DFT results

MgO (Fm-3m), Na on Mg's site next to Ti on Mg's site, charge -1, spin 1, about C2v symmetry, nucleus: Na with 6 O at 2.21 to 2.23 Å, part of the defect, 2.96 Å from the atom with the most spin; HSE06; ²³Na quadrupolar coupling constant C_Q 0.38 MHz; N↑ − N↓ in the atom's Voronoi cell 0.003 electrons